Calculated properties

B6 Hf2 Y1 (P6/mmm) was studied in PET-OMat-S (machine-learned potential), where its G_Hill equals 217.8 GPa, its E_VRH equals 484.2 GPa, its single-crystal elastic constant C11 equals 512.6 GPa, its single-crystal elastic constant C12 equals 34.55 GPa, its single-crystal elastic constant C13 equals 92.76 GPa and its single-crystal elastic constant C33 equals 405.9 GPa.
Au1 Si1 Sr1 (P6₃/mmc) was studied in PET-OMat-S (machine-learned potential), where its G_Hill equals 28.65 GPa, its E_VRH equals 74.24 GPa, its single-crystal elastic constant C11 equals 121.3 GPa, its single-crystal elastic constant C12 equals 60.24 GPa, its single-crystal elastic constant C13 equals 32.89 GPa and its single-crystal elastic constant C33 equals 76.53 GPa.